Q: What does DFT (PBEsol) give for Ca5MgS6 [C2/m]?
A: The formation energy is -2.07 eV atom⁻¹.

Task: estimate the HSE06 hybrid DFT result for the (112̄0) surface plane of Ga₄N₃P [R3m] (slab thickness = 8.3 Å).
Answer: valence band maximum below the vacuum level 5.22 eV

Q: What does r2SCAN meta-GGA give for the (101) surface plane of Au₂ZnAt₄ [I4̄2m] (slab thickness = 5.7 Å)?
A: The conduction band minimum below the vacuum level is 2.89 eV.

Task: estimate the PET-OMat-S (machine-learned potential) result for a neutral Cr-on-Al antisite (next to 8 Al, 2 Cr and 2 Ti) in TiCrAl6 [P4/mmm] (32-atom cell, from the pure elements).
Answer: defect formation energy 1.12 eV

Q: What does r2SCAN+D3(BJ)-ATM give for a Bi dopant on a Se site (site 3 of 4) in ordered In₀.₇₅Ga₀.₂₅Se [R3m] (1/16 substitution) (remark: doubtful: it includes the strain energy of another functional's geometry)?
A: The energy of substitution is 1.94 eV.

Q: What does DFT-LDA give for the (001) surface of CrB4 [Pnnm] (4.2 Å film)?
A: The computed Eg is 0.00 eV.

Task: estimate the r2SCAN+D3(BJ) result for the (110) surface plane of HfZr₃NbN₅ [I4mm] (slab thickness = 6.8 Å).
Answer: vacuum work function 2.19 eV

Q: What does DFT-LDA give for a neutral In vacancy (site 1 of 3) in In3Ga3As2Sb4 [P3m1] (36-atom cell) (remark: doubtful)?
A: The net magnetic moment of the simulation cell (spin only) is 0.000 Bohr magnetons and the max. atomic spin moment ms is 0.000 Bohr magnetons.

Task: estimate the DFT (PBEsol) result for Pd substituting for Co in Heusler Co2MnGa [Fm-3m] (1 in 16).
Answer: DOS spin polarization near EF 57.37 %, net magnetic moment of the simulation cell (spin only) 33.55 Bohr magnetons and max. atomic spin moment ms 2.756 Bohr magnetons

Q: What does DFT-LDA give for a neutral Ca-on-In antisite in Ca2InBiN [P4/mmm] (30-atom cell)?
A: The mean density of states in a window of roughly ±0.4 eV centred on EF is 0.170 states/eV per atom.

Task: estimate the DFT (PBEsol) result for SrMgSn [Pnma].
Answer: formation energy -0.61 eV atom⁻¹

Task: estimate the r2SCAN+D3(BJ)-ATM result for a C dopant on a N site (site 2 of 2) in In₃NP₂ [Cm] (1/6 substitution).
Answer: energy of substitution 2.31 eV

Q: What does r2SCAN+D3(BJ) give for a sheet of AsP₃ [Cm] (2 monolayers) (remark: doubtful)?
A: The conduction band minimum below the vacuum level is 4.64 eV.

Task: estimate the r2SCAN meta-GGA result for NaTmS₂O₈ [P2₁/m].
Answer: max. atomic spin moment ms 1.897 Bohr magnetons

Q: What does r2SCAN meta-GGA give for the (110) surface plane of ZrIrCoZn [F4̄3m] (slab thickness = 10.8 Å)?
A: The avg. NN distance rNN is 2.585 angstrom, the film thickness measured between the outermost atomic centers is 9.036 angstrom and the min. internuclear distance is 2.466 angstrom.

Task: estimate the rev-vdW-DF2 result for a sheet of TiSn2S6 [R-3] (1 layer).
Answer: cleaving energy 0.30 J/m^2

Task: estimate the PET-OMAD-S (machine-learned potential) result for the (100) surface of TaSi2C3 [I-4m2] (6.3 Å film).
Answer: E_surf 2.01 J/m^2

Q: What does HSE06 hybrid DFT give for the (100) surface plane of Pd₆SnTe₂ [I4mm] (slab thickness = 6.0 Å)?
A: The computed Eg is 0.00 eV.

Task: estimate the r2SCAN meta-GGA result for a neutral vacancy on the Sn sublattice in InSnI₃ [R3̄] (30-site supercell).
Answer: average outward movement of the atoms coordinating the defect site 0.002 angstrom and largest host-atom relaxation distance 0.634 angstrom

Task: estimate the PET-OMat-S (machine-learned potential) result for a neutral native Ti interstitial in Ti₈N₃O [C2/m] (vs. pure elements, 36 atoms/cell).
Answer: defect formation energy 4.66 eV

Q: What does HSE06 hybrid DFT give for Al substituting for Pb in Zr5Pb3Sb [P63/mcm] (1 in 12)?
A: The mean density of states in a window of roughly ±0.4 eV centred on EF is 0.390 states/eV per atom.

Task: estimate the HSE06 hybrid DFT result for the (10-10) surface of Sc2Co3Si [P63/mmc] (4.3 Å film).
Answer: mean density of states in a window of roughly ±0.2 eV centred on EF 0.393 states/eV per atom and max. atomic spin moment ms 1.928 Bohr magnetons

Task: estimate the DFT-LDA result for the (100) surface plane of IrAlO₄ [Cmmm] (slab thickness = 9.3 Å).
Answer: vacuum work function 7.35 eV

Task: estimate the r2SCAN meta-GGA result for the (100) surface of Cs2PbBr4 [C2/m] (12.5 Å film).
Answer: conduction band minimum below the vacuum level 2.14 eV